Crystal & Theory & Result \\
\hline
Al$_{0.5}$Ga$_{0.5}$N/Al$_{0.625}$Ga$_{0.375}$N heterostructure, coherently strained to (0001)-oriented Al$_{0.5}$Ga$_{0.5}$N & HSE06+SOC & electron barrier from the first layer into the second 0.177 eV; computed first layer's gap 4.297 eV; computed second layer's gap 4.548 eV \\
Al$_{0.8125}$Ga$_{0.1875}$As/Al$_{0.4375}$Ga$_{0.5625}$As heterostructure, coherently strained to (001)-oriented GaAs & HSE06+SOC & electron barrier from the first layer into the second 0.170 eV; hole barrier from the first layer into the second -0.222 eV; computed first layer's gap 1.967 eV; computed second layer's gap 1.916 eV \\
Zn0.6875Mg0.3125Se0.8125Te0.1875/Hg0.125Mg0.875S0.5625Se0.4375 on InP(001) & HSE06+SOC & electron barrier from the first layer into the second -0.092 eV; hole barrier from the first layer into the second 0.856 eV; computed first layer's gap 2.193 eV; computed second layer's gap 2.957 eV \\
GaAs$_{0.375}$P$_{0.625}$/Al$_{0.125}$Ga$_{0.875}$As heterostructure, coherently strained to (001)-oriented GaAs & HSE06+SOC & electron barrier from the first layer into the second -0.150 eV; hole barrier from the first layer into the second -0.092 eV; computed first layer's gap 1.682 eV; computed second layer's gap 1.439 eV \\
Al$_{0.125}$Ga$_{0.875}$N/In$_{0.0625}$Ga$_{0.9375}$N heterostructure, coherently strained to (0001)-oriented GaN & HSE06+SOC & electron barrier from the first layer into the second -0.316 eV; computed first layer's gap 3.466 eV; computed second layer's gap 2.962 eV \\
Zn$_{0.5625}$Mg$_{0.4375}$S/Zn$_{0.3125}$Mg$_{0.6875}$S$_{0.875}$Se$_{0.125}$ heterostructure, coherently strained to (001)-oriented Zn$_{0.5625}$Mg$_{0.4375}$S & HSE06+SOC & electron barrier from the first layer into the second -0.008 eV; hole barrier from the first layer into the second 0.017 eV; computed first layer's gap 3.785 eV; computed second layer's gap 3.794 eV \\
β-Al$_{0.5}$In$_{0.25}$Ga$_{1.25}$O$_{3}$/β-AlIn$_{0.25}$Ga$_{0.75}$O$_{3}$ heterostructure, coherently strained to (001)-oriented β-Ga$_{2}$O$_{3}$ & a dielectric-dependent hybrid+SOC & electron barrier from the first layer into the second 0.348 eV; computed first layer's gap 5.159 eV; computed second layer's gap 5.706 eV \\
In$_{0.5}$Al$_{0.5}$As/Al$_{0.9375}$Ga$_{0.0625}$As$_{0.625}$Sb$_{0.375}$ heterostructure, coherently strained to (110)-oriented InP & HSE06+SOC & electron barrier from the first layer into the second 0.392 eV; hole barrier from the first layer into the second -0.236 eV; computed first layer's gap 1.420 eV; computed second layer's gap 1.575 eV \\